B2 Cr1 O4 (P2_1/c, monoclinic), double counting: following, kelvin: 600
functional: PBEsol+DMFT at 600 K
mean lasting moment of the Cr atoms by DMFT: 3.9 μB

Cr1 O6 P2 (C2, monoclinic), double counting: following, kelvin: 600
functional: PBEsol+DMFT at 600 K
mean lasting moment of the Cr atoms by DMFT: 3.9 μB